DFT results

Within HSE06 at r2SCAN's lattice, the Zr_Hf-Si_Hf complex in baddeleyite-type hafnia (charge -1, C1 symmetry, local vibrational mode: the highest of 2, mainly a stretch of O-Si) (remark: its lab check passed, but had no case like this) is found to have a harmonic wavenumber of 882 cm-1. The band of the antisymmetric Si-O stretch of O bonded to La and two Si (one mode per cell) at the reacting site after the step La-O-H* + Hf(NMe2)4 → La-O-Hf(NMe2)3* + HNMe2 (earlier: LaCp3 binds at O-H and loses Cp as CpH, then H2O replaces the grafted group's Cp with OH, releasing CpH (twice)) on (101) surface of α-cristobalite SiO2 with 4.9 Q³ silanols/nm² (1.6 nm² cell) was studied in DFT (PBEsol) (remark: such values missed their lab check in r2SCAN+rVV10; another conformer than in r2SCAN+rVV10; other bonds also changed, which the equation doesn't show; the product may have lower forms), where its harmonic wavenumber equals 1037 cm-1. The band of the N-C stretch of CH3 bonded to N (mixed with the C-C stretch of CH3 bonded to C; the lower in wavenumber of 2 such; one mode per cell) at the reacting site after the step O-H* + Hf(NEtMe)4 → O-Hf(NEtMe)3* + HNEtMe on Ge(100)-(2×1) surface made up of H–Ge–Ge–OH dimers with all OH groups on one side of the row (1.3 nm² cell) was studied in rev-vdW-DF2 (remark: the product may have lower forms), where its harmonic wavenumber equals 1007 cm-1. Within HSE06 at r2SCAN's lattice, a Be_Ga center in gallium(III) phosphide (GaP) (charge -1, Td symmetry, local vibrational mode: the 2nd highest of 3, mostly of atoms other than the defect's Be, in a phonon gap) (remark: its lab check passed, but had no case like this) is found to have a harmonic wavenumber (64-site cell, one k-point) of 321 cm-1. The Li_Ga-C_O complex in β-gallium(III) oxide (charge +2, at a 6-fold site of Ga, 3-fold site of O and a 4-fold site of O, C1 symmetry, local vibrational mode: the highest of 3, mainly a stretch of O-C) was studied in HSE06 at r2SCAN's lattice (remark: its lab check passed, but had no case like this; the structure may be metastable in r2SCAN), where its harmonic wavenumber equals 1417 cm-1. The band of the In-O stretch of OH bonded to Ga and In (mixed with the Ga-O stretch of OH bonded to Ga and In; one mode per cell) at the reacting site before the step O-H* + O-AlMe2* → (O)2AlMe* + CH4 (earlier: AlMe3 monomer binds at O-H and loses Me as CH4) on amorphous InGaZnO4 with 6.9 OH/nm² (1.2 nm² cell) was studied in DFT (PBEsol) (remark: such values missed their lab check in r2SCAN+rVV10; one small patch, and a learned potential made the glass; less sure, as it couples to atoms that were held), where its harmonic wavenumber equals 447 cm-1. The band of the N-C stretch of CH2 bonded to C and N (mixed with the N-C stretch of CH3 bonded to N; the higher in wavenumber of 2 such; one mode per cell) at the reacting site before the step N-Hf(NH2)(NEtMe)2* + NH3 → N-Hf(NH2)2(NEtMe)* + HNEtMe (earlier: Hf(NEtMe)4 binds at N-H and loses NEtMe as HNEtMe, then NH3 replaces the grafted group's NEtMe with NH2, releasing HNEtMe) on (0001) face of beta-Si3N4 carrying 6.0 NH2 sites and 6.0 NH sites per nm² (1.5 nm² cell) was studied in r2SCAN+rVV10 (remark: such values missed their lab check in r2SCAN+rVV10), where its harmonic wavenumber equals 1167 cm-1. The H_i-C_As complex in aluminum arsenide (AlAs) (charge 0, C3v symmetry, local vibrational mode: the 3rd highest of 9, a bend or wag of H across its bond to C, 2-fold degenerate) was studied in PBEsol at r2SCAN's lattice, where its harmonic wavenumber (64-site cell, one k-point) equals 557 cm-1. Within r2SCAN meta-GGA, the H_i-Se_P complex in indium(III) phosphide (InP) (charge 0, C3v symmetry, local vibrational mode: the highest of 2 found about its light atoms, mainly a stretch of In-H) (remark: rough, as the stretch pulls hard on its neighbours) is found to have a harmonic wavenumber of 1327 cm-1, a harmonic wavenumber (64-site cell, one k-point) of 1322 cm-1 and a harmonic wavenumber (D in place of the defect's H) of 941 cm-1. Cd on Ga's site next to interstitial Be in wurtzite GaN (P63mc) (charge +1, C1 but nearly Cs symmetry, local vibrational mode: the 3rd highest of 7, in a phonon gap) was studied in PBEsol at r2SCAN's lattice (remark: its lab check passed, but had no case like this), where its harmonic wavenumber equals 497 cm-1. The band of the antisymmetric Hf-O stretch of OH bonded to Hf (the lower in wavenumber of 2 such; one mode per cell) at the reacting site before the step O-H* + O-Hf(OH)3* → (O)2Hf(OH)2* + H2O (earlier: HfCl4 binds at O-H and loses Cl as HCl, then H2O replaces the grafted group's Cl with OH, releasing HCl (three times)) on OH-terminated α-Al2O3(0001) with 15.3 bridging OH nm⁻² (1.4 nm² cell) was studied in r2SCAN+rVV10 (remark: such values missed their lab check in r2SCAN+rVV10; less sure, as it couples to atoms that were held), where its harmonic wavenumber equals 540 cm-1 and its harmonic wavenumber with D in place of H equals 537 cm-1. Within r2SCAN+rVV10, the band of the rock of CH3 bonded to C (mixed with the rock of CH3 bonded to N; rock of CH2 bonded to C and N; the higher in wavenumber of 2 such; one mode per cell) at the reacting site after the step Hf(NEtMe)4 → Hf(NEtMe)3* + NEtMe* on clean (100) face of silicon with p(2×2)-ordered buckled dimers (1.2 nm² cell) (remark: the product may have lower forms) is found to have a harmonic wavenumber of 1227 cm-1.